DFT results

Within DFT (r2SCAN), NbNi2Al(11-20) surface in #194 (film 10.0 angstroms in thickness) is found to have a specific surface energy of 2.45 J/m^2. Nb2B3(001) surface in #63 (film 4.7 angstroms in thickness) was studied in hybrid DFT (HSE06) (remark: doubtful: it includes the strain energy of another functional's geometry), where its specific surface energy equals 3.44 J/m^2.